CaMg2P2O8 (P-3) by r2SCAN+D4 → electron effective mass m* 0.51 m_e
ZnBaOPo (P63mc, hexagonal) by PBEsol+U → electron effective mass m* 0.12 m_e
GaZn3ScSe6 (R3m, rhombohedral) by DFT-HSE06 → electron effective mass m* 0.16 m_e
Pb2SnI6 (C2/m) by rVV10 → electron effective mass m* 0.31 m_e
LaRa2PO6 (Fm-3m, cubic) by DFT-r2SCAN (remark: doubtful) → electron effective mass m* 1.63 m_e
Au2Cs3Br (Immm, orthorhombic) by LAK → electron effective mass m* 0.51 m_e
LuSi2TaO8 (I-4m2) by SG4 → electron effective mass m* 1.82 m_e
AuCa2O2Br (R-3m, rhombohedral) by BEEF-vdW → electron effective mass m* 0.69 m_e
VCuAg2Te4 (P-42m, tetragonal) by HISS → electron effective mass m* 1.10 m_e
RuLuCsH6 (F-43m, cubic) by DFT (LDA) → electron effective mass m* 1.30 m_e
AlGa2P2As (I-4m2, tetragonal) by DFT-PBEsol (remark: doubtful) → electron effective mass m* 0.36 m_e
Na2TlBiI6 (R3) by vdW-DF-C09 (remark: doubtful) → electron effective mass m* 0.73 m_e
Al2In3P2As3 (R3m, rhombohedral) by GAM → electron effective mass m* 0.06 m_e
InIrTaLi (F-43m, cubic) by DFT-PBEsol → electron effective mass m* 0.42 m_e
GaCd2AgTe4 (Pmn21, orthorhombic) by DFT-PBEsol → electron effective mass m* 0.05 m_e
InGaSSe (Cm) by rev-vdW-DF2 → electron effective mass m* 0.23 m_e
Sc4InN5 (I4/m) by r2SCAN+rVV10 → electron effective mass m* 0.52 m_e
MoSrSe4 (I41/a, tetragonal) by DFT-r2SCAN → electron effective mass m* 0.80 m_e
In2SSe2 (Imm2, orthorhombic) by DFT-r2SCAN → electron effective mass m* 0.17 m_e
HgPb2CdSTe3 (Pm, monoclinic) by DFT (LDA) → electron effective mass m* 0.46 m_e
Li6AsSb (P-6m2) by HSE12s → electron effective mass m* 0.28 m_e
Ga4AlSb2As3 (Cm, monoclinic) by DFT-r2SCAN → electron effective mass m* 0.05 m_e
Ge3Si4C7 (R3m) by DFT-PBEsol → electron effective mass m* 0.43 m_e
RbGeAs (P3m1, trigonal) by DFT-PBEsol (remark: doubtful: the gap is so narrow that the bands may be inverted) → electron effective mass m* 0.69 m_e